Computed values

compound  space group  method  overall proportion of CBM spin polarization along one axis from r2SCAN [%]  r2SCAN VBM valley splitting [meV]
Sb₂TeSe₂  R3m  r2SCAN with spin-orbit coupling  50  0.000